DFT results

r2SCAN+rVV10 predicts that trigonal Br6 Ca1 Er1 Tl1 (P$\bar{3}$1c) has an effective hole mass parallel to the ab plane of 0.82 m_0 and a c-axis hole effective mass of 0.77 m_0.
r2SCAN meta-GGA gives orthorhombic Ga1 Pd2 Tb1 (Pnma) an EFG tensor eigenvalue V$_{zz}$ for Pd of -6.33 ×10²¹ V/m², an asymmetry parameter η of the Pd EFG tensor of 0.75, a magnitude of the Pd quadrupole coupling constant of 101 MHz, a highest pure quadrupole resonance frequency of palladium of 27.8 MHz, an EFG tensor eigenvalue V$_{zz}$ for Ga of 4.98 ×10²¹ V/m² and an asymmetry parameter η of the Ga EFG tensor of 0.11.
r2SCAN meta-GGA gives orthorhombic As1 Ir1 S1 (Pca2$_1$) an energy separation between the two highest valence bands of 0.00 eV.
r2SCAN meta-GGA gives monoclinic La2 Pt1 Sn3 (Cm) a density of states at the Fermi energy including spin-orbit interaction of 0.36 per eV per atom.